Computed values

formula & case & method & remark & adsorption energy before reaction (negative if bound) [eV] & reaction energy (from the separated reactants to the adsorbed products, before desorption) [eV] \\
\hline
fluorinated α-Al$_2$O$_3$ (0001) surface with an F coverage of 10.2 nm⁻² & ligand transfer F* + Al(CH3)3 → CH3* + AlF(CH3)2, which hands CH3 to a top Al atom (originally bonded to 2 O and 2 F; already with 2 CH3 in place of as many F), 1.37 nm² supercell & HSE06-D3(BJ)//r2SCAN+rVV10 & not checked against measurements; the starting surface has a lower form & -1.15 & 0.59 \\